Y₂HfZrO₇ (#74)
functional: SevenNet-l3i5 (machine-learned potential)
bulk elastic modulus: 167 GPa

ordered Ta₀.₇₅Nb₀.₂₅N (#5)
functional: GGA-PBE
bulk elastic modulus: 330 GPa

InGaO₃ (#148)
functional: SevenNet-0+D3(BJ) (machine-learned potential)
bulk elastic modulus: 177 GPa

PtAuMg₆ (#187)
functional: EAM (force field)
bulk elastic modulus: 59 GPa

AlInGaAs₃ (#1)
functional: PET-OMat-S+D3(BJ) (machine-learned potential)
bulk elastic modulus: 64 GPa

HfGe₃Si₄O₁₆ (#1)
functional: MACE-MPA-0 (machine-learned potential)
bulk elastic modulus: 27 GPa

Sc₂O₂Se (#139)
functional: GGA-PBE
bulk elastic modulus: 97 GPa

Ti₆GaAl₅ (#12)
functional: PET-MAD-S 1.6 (machine-learned potential)
bulk elastic modulus: 114 GPa

ordered AlAs₀.₇₅P₀.₂₅ (#215)
functional: GFN1-xTB (tight binding)
bulk elastic modulus: 68 GPa

NiAg₂Cu₃ (#12)
functional: EAM (force field)
bulk elastic modulus: 123 GPa

NiPd₃GeSi₃ (#6)
functional: PET-OMat-S (machine-learned potential)
bulk elastic modulus: 139 GPa

Sc₂PBr₂Cl (#47)
functional: DFT-LDA
bulk elastic modulus: 70 GPa

Sc2AlInN4 (P2/m)
functional: MACE-MPA-0 (machine-learned potential)
bulk elastic modulus: 201 GPa

Co₂Ni₂Cu₃Pd (#25)
functional: EAM (force field)
bulk elastic modulus: 139 GPa

Ga₄CO₄ (#36)
functional: MACE-MPA-0 (machine-learned potential)
bulk elastic modulus: 77 GPa

Pd₃PtGe₄ (#6)
functional: SevenNet-0 (machine-learned potential)
bulk elastic modulus: 109 GPa

BeTa₃Ga (#65)
functional: PET-OMat-S (machine-learned potential)
bulk elastic modulus: 173 GPa

RuRh₂CoAl₄ (#99)
functional: PET-OMat-S (machine-learned potential)
bulk elastic modulus: 186 GPa

CsBa (#221)
functional: GGA-PBE
bulk elastic modulus: 9 GPa

Ti3VC2N2 (R3m)
functional: PET-OMAD-S (machine-learned potential)
bulk elastic modulus: 261 GPa

CsRb₂TaO₈ (#121)
functional: r²SCAN
bulk elastic modulus: 33 GPa

Fe₃Co₂Ni (#123)
functional: PET-OMat-S (machine-learned potential)
bulk elastic modulus: 164 GPa

RuCoCuAl₃ (#38)
functional: PET-OMat-S (machine-learned potential)
bulk elastic modulus: 159 GPa

ordered FeGe₀.₅Si₀.₅ (#4)
functional: SevenNet-0 (machine-learned potential)
bulk elastic modulus: 138 GPa

Sn₅SiGe₆ (#156)
functional: MACE-MPA-0 (machine-learned potential)
bulk elastic modulus: 52 GPa

ordered Hf₂.₅Zr₀.₅AlN (#8)
functional: PET-MAD-S 1.6 (machine-learned potential)
bulk elastic modulus: 131 GPa

HfSn₂SiO₈ (#5)
functional: MACE-MPA-0 (machine-learned potential)
bulk elastic modulus: 19 GPa

LiB₂C₄ (#38)
functional: PET-OMAD-S (machine-learned potential)
bulk elastic modulus: 112 GPa

Ba2CoNiO5 (P4/mmm)
functional: SevenNet-0 (machine-learned potential)
bulk elastic modulus: 101 GPa

BaPbSn₂O₆ (#25)
functional: MACE-MPA-0 (machine-learned potential)
bulk elastic modulus: 119 GPa

TeS₃ (#229)
functional: optB88-vdW
bulk elastic modulus: 74 GPa

ordered Cs₀.₅Li₀.₅Br₀.₇₅Cl₀.₂₅ (#99)
functional: revPBE+D3(BJ)
bulk elastic modulus: 15 GPa